| compound | space group | case | functional | remark | result |
|---|---|---|---|---|---|
| Ti3GeO8 | P3m1, trigonal | +2% biaxial strain in the (11-20) plane, other dimensions held | GFN1-xTB (tight binding) | - | elastic strain energy 8.246 meV per atom; average in-plane stress (σ_xx + σ_yy)/2 (tensile > 0) 3.027 GPa |
| ScFeCl6 | - | sheet, +1% biaxial strain in its plane | MACE-MPA-0 (machine-learned potential) | - | elastic strain energy 0.762 meV per atom; average in-plane stress σ_2D (+ tensile, − compressive) 0.271 N/m |
| Ta2W3N5 | Cm, monoclinic | +1.5% biaxial strain in the (010) plane | DFT-PBEsol | - | density of states within about 0.2 eV of the Fermi energy 0.424 states/eV per atom; elastic strain energy 11.49 meV per atom; average in-plane stress (σ_xx + σ_yy)/2 (tensile > 0) 11.85 GPa |
| MgCdSSe | Pmm2 | - | DFT-PBE | - | average volume per atom 26 Å^3/atom |
| GaAlO3 | R-3c, rhombohedral | - | DFT-PBE | - | calculated density 5.035 g/cm³; average distance from each atom to its closest neighbor 1.861 Å; lattice parameter a 4.999 Å; unit cell dimension c 13.23 Å; average Ga-site bond length (3 nearest neighbors) 1.843 Å |
| Au2In | Amm2, orthorhombic | +3% biaxial strain in the (001) plane, other dimensions held | DFT-PBE | doubtful | elastic strain energy 21.38 meV per atom |
| Mg2SiGeO6 | Cm | - | DFT-r2SCAN | - | average electron effective mass 0.43 m_0 |
| LuV2Fe10 | Immm, orthorhombic | - | DFT-PBE | - | average volume per atom 13 Å^3/atom |